Simulation summary

compound & case & method & remark & XPS chemical shift of Hf 4f7/2 from the substrate component [eV] \\
\hline
hydroxylated monoclinic HfO2(001), with 7.6 bridging OH per nm² & surface Hf atom (bonded to 6 O, and to As of the adsorbate; 1.1 Å below the adsorbate-free surface's top heavy atom) beside intact adsorbed AsH3, coverage 0.95 per nm² & HSE06 ΔSCF on r2SCAN+rVV10 geometries & its lab check passed, but had no case like this; less sure for a transition metal in a compound & -0.05 \\